DFT results

Calculations on substitutional Li on the Zr site in reidite (zirconium silicate) (substitution level 1/8) with DFT-r2SCAN yield a substitution energy E_sub of 12.46 eV.
Calculations on substitutional Pt on the Pd site (site 1 of 5) in Pd14ZnAl (P4/mmm) (substitution level 1/28) with r2SCAN-L (remark: doubtful: it includes the strain energy of another functional's geometry) yield a substitution energy E_sub of -0.01 eV.
With r2SCAN+D3(BJ)-ATM, we obtain for K substituting for Sr in SrBi2O4 (C2/m) (1 in 4) a substitution energy E_sub of 5.05 eV.
Calculations on substitutional Cu on the Ir site (next to 4 Ir and 4 Ni) in La2Ir5Ni5 (Pmmm) (substitution level 1/10) with DFT-HSE06 yield a substitution energy E_sub of 0.67 eV.
Calculations on substitutional Cd on the Ta site in rock-salt tantalum carbide (substitution level 1/27) with DFT-PBEsol yield a substitution energy E_sub of 5.36 eV.
Calculations on substitutional Ga on the Al site (next to 8 Al and 6 Mo) in Mo4Al3 (I4/mmm) (substitution level 1/15) with DFT-HSE06 yield a substitution energy E_sub of 0.27 eV.
Calculations on Al substituting for Si (next to 1 Ge and 3 Si) in Si2GeSn (P2/m) (1 in 16) with r2SCAN+SOC yield a substitution energy E_sub of -0.38 eV.
Calculations on substitutional Mn on the Ni site (site 1 of 3) in Fe4PtNi3 (P4/mmm) (substitution level 1/12) with SevenNet-l3i5 (machine-learned potential) yield a substitution energy E_sub of 0.29 eV.
Calculations on substitutional F on the O site in Zr3NbO (R-3m) (substitution level 1/7) with GAM (remark: doubtful: it includes the strain energy of another functional's geometry) yield a substitution energy E_sub of 1.71 eV.
With DFT-HSE06, we obtain for S substituting for I in Cr2Se2ClI (Pmm2) (1 in 4) (remark: doubtful: it includes the strain energy of another functional's geometry) a substitution energy E_sub of 0.99 eV.
Calculations on substitutional S on the F site (4-fold site) in Rb2KMnF6 (I4/m) (substitution level 1/18) with DFT-r2SCAN yield a substitution energy E_sub of 4.17 eV.
Calculations on Ga substituting for Al in YAlGe (I4/mmm) (1 in 10) with optB88-vdW (remark: doubtful: it includes the strain energy of another functional's geometry) yield a substitution energy E_sub of 0.11 eV.
With r2SCAN+rVV10, we obtain for substitutional In on the Co site in B20 cobalt monosilicide (substitution level 1/16) a substitution energy E_sub of 5.01 eV.
Calculations on substitutional Li on the Zn site in Mg5Ag2Zn (Pbam) (substitution level 1/4) with DFT-HSE06 yield a substitution energy E_sub of -0.09 eV.
Calculations on substitutional In on the Cd site (site 2 of 2) in CdZnO2 (P2) (substitution level 1/6) with LAK (remark: doubtful: it includes the strain energy of another functional's geometry) yield a substitution energy E_sub of -0.57 eV.
With DFT-r2SCAN, we obtain for substitutional Au on the Pd site in PdGa5 (I4/mcm) (substitution level 1/4) a substitution energy E_sub of 1.29 eV.
Calculations on substitutional Sn on the Zr site (next to 6 Te) in Zr3Se2Te4 (P-3m1) (substitution level 1/12) with HSE06+D3(BJ) yield a substitution energy E_sub of 3.54 eV.
Calculations on substitutional C on the N site (site 3 of 3) in Hf5NbN6 (P-6m2) (substitution level 1/24) with DFT-r2SCAN yield a substitution energy E_sub of 1.21 eV.
Calculations on substitutional Ga on the Cu site in CoPtPdCu (P4mm) (substitution level 1/8) with DFT-r2SCAN yield a substitution energy E_sub of -1.42 eV.
With DFT-HSE06, we obtain for Cd substituting for Mg in Mg2Rh5ZnB2 (P4/mbm) (1 in 8) a substitution energy E_sub of 1.15 eV.
With PET-OMat-S (machine-learned potential), we obtain for substitutional Hf on the Al site (site 2 of 2) in monocalcium aluminate (CaAl2O4) (P21/m) (substitution level 1/8) a substitution energy E_sub of 1.87 eV.
Calculations on substitutional Ga on the Nb site in 2H-niobium disulfide (substitution level 1/8) with r2SCAN+rVV10 (remark: doubtful: it includes the strain energy of another functional's geometry) yield a substitution energy E_sub of 3.87 eV.
With DFT-PBEsol, we obtain for substitutional Sc on the Nb site in NbRh (P4/mmm) (substitution level 1/16) (remark: doubtful) a substitution energy E_sub of -0.46 eV.
Calculations on substitutional Cd on the Mg site (site 2 of 6) in Mg4YCu (Cmmm) (substitution level 1/32) with DFT-PBEsol yield a substitution energy E_sub of -0.30 eV.